Computed values

crystal, symmetry, case, method, remark, ¹⁷⁷Hf Fermi contact hyperfine interaction [MHz], axial part (A∥ − A_iso)/2 of the ¹⁷⁷Hf hyperfine tensor [MHz]
monoclinic HfO₂, P2₁/c, "La_Hf defect, charge 0, spin 1/2, about C1 symmetry, nucleus: Hf with 7 O at 2.03 to 2.22 Å, 3.12 Å from the atom with the most spin", HSE06 hybrid DFT, the isotropic part lacks core polarization, -7.31, -0.32